{"compound": "TaMoN", "space_group": "P4/nmm", "system": "(100) face, slab thickness = 7.7 Å", "method": "PBE", "mean distance to the nearest neighbour [Å]": 2.116, "distance between the film's outermost nuclei [Å]": 6.183, "shortest distance between two atoms [Å]": 1.996}
{"compound": "Ga5P2Sb3", "space_group": "Imm2", "method": "PET-MAD-S 1.6 (machine-learned potential)", "transverse speed of sound in a polycrystal [km/s]": 2.680, "elastic Debye temperature [K]": 302.2}
{"compound": "TiTaSi4", "space_group": "Amm2", "system": "Va(Si)^0 center (site 1 of 4), 30-atom supercell, elemental reference states", "method": "MACE-MPA-0 (machine-learned potential)", "defect formation energy [eV]": 0.66}
{"compound": "Hg2TiSe4", "space_group": "C2", "method": "r2SCAN", "calculated band gap [eV]": 0.76}
{"compound": "Heusler TiCo2Sn", "space_group": "Fm-3m", "system": "(110) surface, 6.4 Å film", "method": "PBEsol", "work function [eV]": 4.41}
{"compound": "Heusler TiFe2Sn", "space_group": "Fm-3m", "system": "(110) surface, 10.5 Å film", "method": "PBEsol", "remark": "doubtful", "density of states within about 0.2 eV of the Fermi level [states/eV per atom]": 0.961}
{"compound": "indium sesquioxide", "system": "(0001) slab, t ≈ 10 Å, outermost In atoms replaced with Y", "method": "PBE", "electron affinity [eV]": 1.87}
{"compound": "TaMoSe4", "space_group": "P-6m2", "system": "S substituting for Se (next to 3 Mo), 1 in 16", "method": "PBE+D3(BJ)", "substitution energy [eV]": -0.40}
{"compound": "FeCoTi2", "space_group": "Fm-3m", "method": "EAM (force field)", "shear modulus (Hill average) [GPa]": 44.35, "Young's modulus (Hill average) [GPa]": 120.1, "energy of mixing from FeTi and CoTi in the Pm-3m structure [meV/atom]": -13.28, "Poisson's ratio (Hill average)": 0.353, "longitudinal speed of sound in a polycrystal [km/s]": 5.622, "transverse speed of sound in a polycrystal [km/s]": 2.677}
{"compound": "L10 CuNi", "system": "Pd(Ni) center, 1 out of 16", "method": "r²SCAN+rVV10", "remark": "doubtful", "density of states within about 0.4 eV of the Fermi level [states/eV per atom]": 1.032}
{"compound": "HgSiCSe", "space_group": "R3m", "system": "isolated sheet, 2-layer slab", "method": "PBE+rVV10L", "density of states within about 0.2 eV of the Fermi level [states/eV per atom]": 0.355}
{"compound": "WMoSSe3", "space_group": "P3m1", "system": "neutral Se vacancy (site 2 of 3), 24-atom cell, from the pure elements", "method": "rev-vdW-DF2", "defect formation energy [eV]": 2.93}
{"compound": "ordered NbAs0.5P0.5", "space_group": "Imm2", "system": "(010) face, slab thickness = 6.8 Å", "method": "PBEsol", "work function [eV]": 4.66}
{"compound": "Ga3Al5N3As5", "space_group": "Cm", "method": "PBE", "remark": "doubtful: the step to a band edge, which was taken from another method's bands, may not hold here", "calculated gap between filled and empty levels [eV]": 0.000}
{"compound": "AuCuSn2", "space_group": "P-3m1", "method": "PET-MAD-S 1.6 (machine-learned potential)", "shear modulus (Hill average) [GPa]": 27.61, "Young's modulus (Hill average) [GPa]": 74.51, "elastic constant C11 [GPa]": 111.1, "elastic constant C12 [GPa]": 71.70, "elastic constant C13 [GPa]": 56.22, "elastic constant C33 [GPa]": 154.3}
{"compound": "zinc-blende cadmium selenide", "system": "(110) face, slab thickness = 8.8 Å", "method": "r2SCAN", "mean distance to the nearest neighbour [Å]": 2.601, "distance between the film's outermost nuclei [Å]": 6.911, "shortest distance between two atoms [Å]": 2.592}